We ran HSE06 on ordered GaAs0.5P0.5 (space group No. 26) (1:1 superlattice) and found that its D_calc is 4.710 g/cm³, its average nearest-neighbor distance is 2.389 Å, its unit-cell edge length a is 3.930 Å, its b is 6.803 Å, its lattice parameter c is 6.470 Å and its mean bond length at the P site for 4-fold coordination is 2.377 Å.

We ran r2SCAN on NbMoAs2 (space group No. 7) (2:2 superlattice) and found that its D_calc is 8.348 g/cm³, its average nearest-neighbor distance is 2.579 Å, its unit-cell edge length a is 4.827 Å, its b is 4.827 Å, its lattice parameter c is 6.272 Å and its β angle of the conventional unit cell is 112.8 °.

When ordered TiNiSi0.5Ge0.5 (space group No. 11) (2:2 superlattice) is calculated with r2SCAN, the D_calc is 6.515 g/cm³, the average nearest-neighbor distance is 2.405 Å, the unit-cell edge length a is 6.180 Å, the b is 3.678 Å, the lattice parameter c is 7.039 Å and the β angle of the conventional unit cell is 90.52 °.

We ran r2SCAN on SnSiO4 (space group I41/a) and found that its D_calc is 5.975 g/cm³, its average nearest-neighbor distance is 1.725 Å, its unit-cell edge length a is 4.668 Å, its lattice parameter c is 10.75 Å and its mean bond length at the Sn site for 8-fold coordination is 2.202 Å.

We ran HSE06 on Ca3SiO (space group Pm-3m) and found that its D_calc is 2.624 g/cm³, its average nearest-neighbor distance is 2.546 Å, its unit-cell edge length a is 4.702 Å and its mean bond length at the Si site for 12-fold coordination is 3.325 Å.

When Nb2Ta2Co6AgIr (space group No. 160) (2:2 superlattice) is calculated with r2SCAN, the D_calc is 11.91 g/cm³, the average nearest-neighbor distance is 2.546 Å, the unit-cell edge length a is 4.772 Å, the lattice parameter c is 50.98 Å, the mean bond length at the Ir site for 6-fold coordination is 2.517 Å and the mean bond length at the Ag site for 6-fold coordination is 2.547 Å.

We ran r2SCAN on YScN2 (space group P4/mmm) (3 + 3 superlattice) and found that its D_calc is 5.102 g/cm³, its average nearest-neighbor distance is 2.271 Å, its unit-cell edge length a is 3.349 Å, its lattice parameter c is 14.09 Å, its mean bond length at the Sc site for 6-fold coordination is 2.324 Å and its mean bond length at the Y site for 6-fold coordination is 2.399 Å.

We ran HSE06+D3 on TiCl2Br2 (space group No. 13) and found that its D_calc is 3.190 g/cm³, its average nearest-neighbor distance is 2.336 Å, its unit-cell edge length a is 6.309 Å, its lattice parameter c is 5.971 Å, its β angle of the conventional unit cell is 103.7 ° and its mean bond length at the Ti site for 6-fold coordination is 2.412 Å.

We ran r2SCAN on Ir2Co3Ni3 (space group No. 25) (1:1 superlattice) and found that its D_calc is 12.97 g/cm³, its average nearest-neighbor distance is 2.520 Å, its unit-cell edge length a is 2.578 Å, its b is 8.246 Å, its lattice parameter c is 4.439 Å and its mean bond length at the Co site for 12-fold coordination is 2.555 Å.

We ran HSE06 on GaBiAl2O6 (space group No. 146) (1:1 superlattice) and found that its D_calc is 7.020 g/cm³, its average nearest-neighbor distance is 1.934 Å, its unit-cell edge length a is 5.127 Å, its lattice parameter c is 13.36 Å, its mean bond length at the Bi site for 6-fold coordination is 2.366 Å and its mean bond length at the Ga site for 6-fold coordination is 2.033 Å.

We ran PBEsol on MnFePtNi3 (space group No. 47) (1:1 superlattice) and found that its D_calc is 11.27 g/cm³, its average nearest-neighbor distance is 2.497 Å, its unit-cell edge length a is 2.619 Å, its b is 5.245 Å, its lattice parameter c is 10.34 Å and its mean bond length at the Fe site for 12-fold coordination is 2.522 Å.

When Cr5Ge (space group No. 65) is calculated with r2SCAN, the D_calc is 7.939 g/cm³, the average nearest-neighbor distance is 2.420 Å, the unit-cell edge length a is 3.996 Å, the b is 8.635 Å, the lattice parameter c is 4.033 Å and the mean bond length at the Ge site for 14-fold coordination is 2.646 Å.

We ran r2SCAN on VPd2Pt2 (space group No. 85) (2:2 superlattice) and found that its D_calc is 14.82 g/cm³, its average nearest-neighbor distance is 2.677 Å, its unit-cell edge length a is 6.180 Å, its lattice parameter c is 7.675 Å, its mean bond length at the Pt site for 12-fold coordination is 2.747 Å and its mean bond length at the Pd site for 12-fold coordination is 2.753 Å.

We ran r2SCAN on LaAlY2Ag4 (space group No. 129) (2:2 superlattice) and found that its D_calc is 7.064 g/cm³, its average nearest-neighbor distance is 2.998 Å, its unit-cell edge length a is 4.960 Å, its lattice parameter c is 14.81 Å, its mean bond length at the La site for 8-fold coordination is 3.238 Å and its mean bond length at the Al site for 8-fold coordination is 2.968 Å.

When Cr4CoRh (space group No. 51) (2:2 superlattice) is calculated with r2SCAN (remark: doubtful: the cells may be in different spin or electronic states, so their differences needn't come from the stated change), the D_calc is 8.616 g/cm³ and the mean bond length at the Co site for 16-fold coordination is 2.750 Å.

We ran r2SCAN on AgCuZrS3 (space group No. 63) and found that its D_calc is 5.337 g/cm³, its average nearest-neighbor distance is 2.431 Å, its unit-cell edge length a is 3.668 Å, its b is 12.38 Å, its lattice parameter c is 9.835 Å and its mean bond length at the Ag site for 6-fold coordination is 2.894 Å.

We ran r2SCAN on LaAlSe2 (space group Pm) and found that its D_calc is 5.393 g/cm³, its average nearest-neighbor distance is 2.636 Å, its unit-cell edge length a is 4.286 Å, its b is 4.162 Å, its lattice parameter c is 5.936 Å and its β angle of the conventional unit cell is 109.7 °.

When ordered Fe3Al0.5Ga0.5 (space group No. 123) (1:1 superlattice) is calculated with PBEsol, the D_calc is 7.889 g/cm³, the average nearest-neighbor distance is 2.453 Å, the unit-cell edge length a is 4.002 Å, the lattice parameter c is 5.674 Å, the mean bond length at the Ga site for 8-fold coordination is 2.453 Å and the mean bond length at the Al site for 8-fold coordination is 2.453 Å.

We ran r2SCAN on ordered BaZn0.5Hg0.5O2 (space group No. 11) (2:2 superlattice) and found that its D_calc is 5.444 g/cm³, its average nearest-neighbor distance is 2.070 Å, its unit-cell edge length a is 7.858 Å, its b is 4.114 Å, its lattice parameter c is 11.43 Å and its β angle of the conventional unit cell is 93.26 °.

We ran r2SCAN+D3(BJ) on ordered TiWS2.5Se1.5 (space group No. 8) and found that its D_calc is 6.167 g/cm³, its average nearest-neighbor distance is 2.433 Å, its unit-cell edge length a is 24.64 Å, its b is 3.272 Å, its lattice parameter c is 5.761 Å and its β angle of the conventional unit cell is 93.76 °.

When ScCu2Ag2Sn (space group No. 44) (1:1 superlattice) is calculated with r2SCAN, the D_calc is 8.198 g/cm³, the average nearest-neighbor distance is 2.675 Å, the unit-cell edge length a is 5.188 Å, the b is 5.583 Å, the lattice parameter c is 7.084 Å and the mean bond length at the Cu site for 6-fold coordination is 2.599 Å.

We ran r2SCAN on VWB4 (space group No. 51) (2:2 superlattice) and found that its D_calc is 9.290 g/cm³, its average nearest-neighbor distance is 1.930 Å, its unit-cell edge length a is 3.027 Å, its b is 3.130 Å, its lattice parameter c is 10.49 Å and its mean bond length at the V site for 12-fold coordination is 2.331 Å.

We ran HSE06 on Ca2MgBeSb2H2 (space group No. 156) (2:2 superlattice) and found that its D_calc is 3.756 g/cm³, its average nearest-neighbor distance is 2.115 Å, its unit-cell edge length a is 4.328 Å, its lattice parameter c is 19.57 Å, its mean Be NN distance is 1.439 Å and its mean Mg NN distance is 1.879 Å.

When Sr2Ni4GaGe (space group No. 11) (2:2 superlattice) is calculated with r2SCAN, the D_calc is 5.986 g/cm³, the average nearest-neighbor distance is 2.529 Å, the unit-cell edge length a is 5.684 Å, the b is 6.596 Å, the lattice parameter c is 8.174 Å and the β angle of the conventional unit cell is 90.03 °.

When Mn2FeGe (space group No. 216) is calculated with PBEsol (remark: doubtful), the D_calc is 8.844 g/cm³, the average nearest-neighbor distance is 2.440 Å, the unit-cell edge length a is 5.636 Å and the mean bond length at the Fe site for 8-fold coordination is 2.440 Å.

We ran r2SCAN on Cr3Mo3Ge2 (space group No. 155) (1:1 superlattice) and found that its D_calc is 9.083 g/cm³, its average nearest-neighbor distance is 2.436 Å, its unit-cell edge length a is 6.735 Å, its lattice parameter c is 8.226 Å, its mean bond length at the Cr site for 14-fold coordination is 2.761 Å and its mean bond length at the Mo site for 14-fold coordination is 2.768 Å.

We ran PBEsol on Ti4Cu3Ni3 (space group Cmmm) (1 + 1 superlattice) and found that its D_calc is 7.182 g/cm³, its average nearest-neighbor distance is 2.515 Å, its unit-cell edge length a is 4.364 Å, its b is 13.59 Å, its lattice parameter c is 4.352 Å and its mean bond length at the Cu site for 14-fold coordination is 2.736 Å.

We ran r2SCAN on BaCa2Zn2CdIn (space group No. 160) (1:1 superlattice) and found that its D_calc is 4.559 g/cm³, its average nearest-neighbor distance is 3.016 Å, its unit-cell edge length a is 4.788 Å, its lattice parameter c is 31.68 Å, its mean bond length at the In site for 3-fold coordination is 2.764 Å and its mean bond length at the Cd site for 3-fold coordination is 2.764 Å.

When Mg2RuIrZn2 (space group No. 38) (1:1 superlattice) is calculated with PBEsol, the D_calc is 9.006 g/cm³, the average nearest-neighbor distance is 2.656 Å, the unit-cell edge length a is 4.312 Å, the b is 2.995 Å, the lattice parameter c is 13.50 Å and the mean bond length at the Ir site for 12-fold coordination is 2.745 Å.

We ran PBEsol on Co4Pt2Cu3Ni3 (space group No. 26) (2:2 superlattice) and found that its D_calc is 11.87 g/cm³, its average nearest-neighbor distance is 2.446 Å, its unit-cell edge length a is 4.115 Å, its b is 5.169 Å, its lattice parameter c is 13.05 Å and its mean bond length at the Ni site for 12-fold coordination is 2.530 Å.

We ran r2SCAN on InSn (space group No. 164) (2:2 superlattice) and found that its D_calc is 7.239 g/cm³, its mean bond length at the In site for 12-fold coordination is 3.355 Å and its mean bond length at the Sn site for 12-fold coordination is 3.362 Å.

When TaTi (space group No. 164) (2:2 superlattice) is calculated with r2SCAN, the D_calc is 10.62 g/cm³, the average nearest-neighbor distance is 2.882 Å, the unit-cell edge length a is 2.908 Å, the lattice parameter c is 9.778 Å, the mean bond length at the Ti site for 12-fold coordination is 2.912 Å and the mean bond length at the Ta site for 12-fold coordination is 2.961 Å.